Computed values

Q: What does LAK on r2SCAN geometries give for an O atom (bonded to 1 In and 2 Zn; 3.13 Å from the defect) at an O vacancy (charge +2; the missing O was bonded to 3 In and 1 Ga; nearest metals In at 2.2 Å, Ga at 2.2 Å, In at 2.4 Å, In at 2.9 Å and Zn at 3.5 Å) in non-crystalline InGaZnO₄ (remark: such values missed their lab check; a learned potential made the glass)?
A: The electric quadrupole coupling constant C_Q of the O-17 nucleus is -3.01 MHz.